First-principles data

At the DFT (r2SCAN) level, Ca2LaZn9 (R-3m) shows a La NQCC (absolute value) of 30.3 MHz and a highest La NQR frequency of 6.49 MHz. At the DFT (r2SCAN) level, Y3Pd3Zn8 (Immm) shows an incompressibility of 95 GPa. According to r2SCAN+rVV10, C17H13ClCuN2O6 (P-1) has an opposite-spin valence band edge below the VBM of 0.13 eV and an absolute difference between majority- and minority-spin CBM energies of 0.40 eV. At the DFT (r2SCAN) level, Mg3Co4Si4 (I-43m) shows an enthalpy of formation of -0.29 eV per atom. According to r2SCAN+rVV10, Be2(BO3)(OH)·H2O (Cc) has a mean net atomic charge of Be from Bader analysis of 1.76 e, a mean net atomic charge of H from Bader analysis of 0.64 e, a mean net atomic charge of B from Bader analysis of 2.43 e and a mean net atomic charge of O from Bader analysis of -1.57 e. At the DFT (r2SCAN) level, TaNi6Zn (P-6m2) shows an enthalpy of formation of -0.20 eV per atom. At the DFT (r2SCAN) level, Y4CuAu3 (Pmm2) shows a spectral extent of optical hyperbolicity of 0.00 eV and a mean imaginary part of the interband dielectric function from 800 to 2500 nm of 42. At the r2SCAN+rVV10 level, Ag2PbNpBr8 (P-1) shows a density-of-states mass of conduction electrons of 9.1 m_e, a conduction band effective density of states N_c at 300 K of 6.9e+20 per cm³, a spacing of the two lowest conduction bands in the spin channel of the CBM of 0.01 eV, a ΔE from CBM to opposite-spin CBM of 0.63 eV, an effective mass of a hole (m*_h) of 1.2 m_e and a m_h* (DOS) of 1.2 m_e.